Computed values

When Sn4HfS4Se6 (P3m1) is calculated with rev-vdW-DF2, the hole conductivity effective mass (directional harmonic mean) is 0.733 m_e. When dolomite MgCaC$_2$O$_6$ (R$\bar{3}$) is calculated with DFT-HSE06 (remark: doubtful), the hole conductivity effective mass (directional harmonic mean) is 3.920 m_e. When HfCs$_2$Br$_5$I (I4mm) (+1% biaxial strain in the (110) plane) is calculated with LAK, the hole conductivity effective mass (directional harmonic mean) is 1.092 m_e. We ran MGGAC on Ti$_3$Si$_5$C$_8$ (P3m1) (on the lattice of Zr3Si5C8) and found that its hole conductivity effective mass (directional harmonic mean) is 0.658 m_e. When zinc aluminate spinel (Fd$\bar{3}$m) (+3% shear strain between [001] and [110]) is calculated with MGGAC, the hole conductivity effective mass (directional harmonic mean) is 0.957 m_e. When SnGaLiSe$_4$ (I$\bar{4}$) is calculated with vdW-DF, the hole conductivity effective mass (directional harmonic mean) is 0.487 m_e. When Ga$_2$S$_2$Te (I4$_1$md) (+1% uniaxial strain along [100]) is calculated with DFT-r2SCAN (remark: doubtful), the hole conductivity effective mass (directional harmonic mean) is 1.732 m_e. We ran DFT-PBEsol on HgCd$_2$PbSe$_4$ (Aem2) and found that its hole conductivity effective mass (directional harmonic mean) is 0.792 m_e and its energy relative to the I$\bar{4}$2m ordering is 0.772 meV/atom. When C$_{20}$H$_{28}$Br$_2$O$_4$ (P2$_1$/c) (at 2 GPa) is calculated with r2SCAN+D3(BJ), the hole conductivity effective mass (directional harmonic mean) is 3.402 m_e. We ran DFT-r2SCAN on NaZnAs (P63/mmc) and found that its hole conductivity effective mass (directional harmonic mean) is 0.150 m_e. We ran MS-B86bl on C$_4$H$_3$BrN$_2$ (P2$_1$/c) (at 3 GPa) and found that its hole conductivity effective mass (directional harmonic mean) is 1.571 m_e. When Ti$_4$MgCaO$_{10}$ (Amm2) is calculated with DFT-r2SCAN, the hole conductivity effective mass (directional harmonic mean) is 2.406 m_e. When HgLi$_2$SiSe$_3$Te (P1) (P1 order with 50% unlike pairs) is calculated with DFT-PBEsol, the hole conductivity effective mass (directional harmonic mean) is 0.702 m_e and the energy relative to the Cm ordering is 7.677 meV/atom. We ran DFT-r2SCAN on ordered ZnSe$_{0.125}$Te$_{0.875}$ (Pmm2) and found that its hole conductivity effective mass (directional harmonic mean) is 0.231 m_e and its median ħω of optical transitions is 4.948 eV. When wurtzite MgSe (P63mc) (-1.5% uniaxial strain along [11-20]) is calculated with WC, the hole conductivity effective mass (directional harmonic mean) is 0.554 m_e, the strain energy is 0.744 meV/atom and the longitudinal stress in uniaxial tension (+) or compression (−) is -0.604 GPa. When calcium thioaluminate (I422) (+1.6% uniaxial strain along [100]) is calculated with DFT-r2SCAN, the hole conductivity effective mass (directional harmonic mean) is 1.171 m_e, the strain energy is 0.550 meV/atom and the longitudinal stress in uniaxial tension (+) or compression (−) is 0.554 GPa.